Computed values

W(100) without adsorbates, one impact of a neutral 8 eV He atom, target at 0 K, bombarded at normal incidence, line of incidence 1.27 Å from W in the surface plane and 1.01 Å from W 1.5 Å beneath it, depth zero at the highest host atom, negative on the vacuum side by r2SCAN molecular dynamics (remark: one trajectory, not a mean) => substrate kinetic energy E_k at 0.7 fs 0.00 eV, substrate kinetic energy E_k at 4 fs 0.00 eV, substrate kinetic energy E_k at 7.4 fs 0.00 eV, substrate kinetic energy E_k at 10.8 fs 0.00 eV, substrate kinetic energy E_k at 14.7 fs 0.02 eV, substrate kinetic energy E_k at 15.6 fs 0.03 eV
graphite cut parallel to the (0001) plane, one impact of a neutral 66 eV Ar atom, projectile launched perpendicular to the surface, aimed to miss one top-layer carbon atom by 0.70 Å and another by 0.72 Å, 0 K target, depths taken from the highest host atom, negative above it by r2SCAN molecular dynamics (remark: one trajectory, not a mean) => substrate kinetic energy E_k at 23.8 fs 25.82 eV, substrate kinetic energy E_k at 31.4 fs 19.08 eV, substrate kinetic energy E_k at 135.1 fs 24.82 eV, substrate kinetic energy E_k at 305.7 fs 24.66 eV, substrate kinetic energy E_k at 476.9 fs 25.46 eV, substrate kinetic energy E_k at 681.1 fs 26.70 eV
bare Pt(111), one impact of a neutral 4 eV Xe atom, incident at 45° from the normal, on a line that passes 0.92 Å from Pt at the top and 1.05 Å from Pt at the top, slab at 0 K, depths below the host's highest atom, negative above it by r2SCAN molecular dynamics (remark: one trajectory, not a mean) => substrate kinetic energy E_k at 400.1 fs 0.79 eV
Cl-modified Si(100) (10.2 Cl nm⁻² added to the bare p(2×2) buckled-dimer reconstruction), one impact of a neutral 25 eV Ar atom, incident along the normal, aimed at a point 0.1 Å from the highest Si atom, on a line that passes 1.85 Å from Cl 1.0 Å above the top and 0.10 Å from Si at the top, slab at 0 K, depths below the host's highest atom, negative above it by r2SCAN molecular dynamics (remark: one trajectory, not a mean) => substrate kinetic energy E_k at 1.2 fs 0.00 eV, substrate kinetic energy E_k at 7.1 fs 0.00 eV, substrate kinetic energy E_k at 13.1 fs 0.01 eV, substrate kinetic energy E_k at 19.2 fs 0.19 eV, substrate kinetic energy E_k at 26.5 fs 2.32 eV, substrate kinetic energy E_k at 30.4 fs 6.21 eV